First-principles data

Compound	System	Method	Remark	Result
amorphous SiO2 with 4.1 OH groups/nm²	C atom (in C8H11O2Si; bonded to H and 2 C; one of 5 alike) of the adsorbed product of the step O-H* + SiPh(OMe)3 → O-SiPh(OMe)2* + MeOH, coverage 0.69 per nm²	PBEsol ΔSCF on r2SCAN+rVV10 geometries	not checked against measurements; one small patch, and a learned potential made the glass; the surface is metastable, as it has a lower form; the product may have lower forms	core-level C 1s binding-energy shift (relative to C bonded to H and 2 C in gaseous SiPh(OMe)3, 1.39 and 1.40 Å from its heavy neighbours) -0.33 eV
fluorinated monoclinic HfO2(-111) with a surface F density of 18.3 × 10¹⁴ cm⁻²	C atom (in CH3; bonded to 3 H, and to Hf of the surface) of reacted InMe3 (split into C2H6In (on F) and CH3 (on Hf)), coverage 0.76 per nm²	HSE06 ΔSCF on r2SCAN+rVV10 geometries	not checked against measurements; the surface is metastable, as it has a lower form; other products may be lower	C 1s core-level shift relative to C bonded to 3 H and In in gas-phase InMe3 0.85 eV
4H-silicon carbide	S at the C position (SC), 4H polytype, charge 0, on the C site with 4 Si at 1.88 to 1.90 Å, atom: C with 4 Si at 1.84 to 1.90 Å, 3.2 Å from the defect	HSE06 ΔSCF on r2SCAN geometries	such values missed their lab check	C 1s binding energy shift with respect to the corresponding site in the pristine bulk 0.31 eV; C 1s core-level binding energy shift relative to the average over C sites in the perfect crystal 0.29 eV
(0001) face of ruthenium with 25% of its hcp hollows filled by oxygen in a 2×2 superstructure	C atom (in C2H6N; bonded to 3 H and N; one of 2 alike) of reacted Sn(NMe2)4 (split into C6H18N3Sn (on Ru) and C2H6N (on Ru)), coverage 0.99 per nm²	PBEsol ΔSCF on r2SCAN+rVV10 geometries	not checked against measurements; other products may be lower	C 1s core-electron binding energy shift (ΔCEBE) relative to C attached to 3 H and one N in gaseous TDMASn, corrected by adding the work function of the surface without adsorbates -0.89 eV
alpha-alumina	C–vacancy complex (CAl–VAl), charge -2, atom: C with 3 O at 1.29 Å, part of the defect	r2SCAN ΔSCF	such values missed their lab check; less sure, as charge may have moved towards the hole	C 1s core-level binding energy shift relative to substitutional C on the Al site in charge state +1 -0.94 eV; final-state component of the C 1s CLS (vs. C_Al with q = +1) 0.11 eV
Si3N4(0001) (β phase, NH2: 6.0 nm⁻², NH: 6.0 nm⁻²)	C atom (bonded to 3 H and Zn; one of 2 alike) of intact adsorbed ZnMe2, coverage 0.67 per nm²	PBEsol ΔSCF on r2SCAN+rVV10 geometries	not checked against measurements	core-level C 1s binding-energy shift (relative to C bonded to 3 H and Zn in gaseous ZnMe2) -2.38 eV
clean Mo(110) surface	C atom (in C5H4; bonded to H and 2 C, and to Mo of the surface; one of 2 alike) of the adsorbed product of the step C5H5* → C5H4* + H* (earlier: Cp is adsorbed alone), coverage 0.89 per nm²	PBEsol ΔSCF on r2SCAN+rVV10 geometries	not checked against measurements; the product may have lower forms	core-level C 1s binding-energy shift (relative to C bonded to H and 2 C in gaseous CpH, 1.35 and 1.46 Å from its heavy neighbours, after adding the adsorbate-free surface's work function) -0.95 eV
clean RuAl(110) surface	C atom (bonded to 3 H and C; C-C 1.52 Å) of intact adsorbed GaEt3, coverage 1.00 per nm²	RPBE ΔSCF on r2SCAN+rVV10 geometries	not checked against measurements; partly dissociated, with a bond stretched by over 18%; at best metastable, as a reacted form is lower	ΔBE (C 1s, adsorbate-free surface WF added) vs. C bonded to 3 H and C in TEGa gas -1.28 eV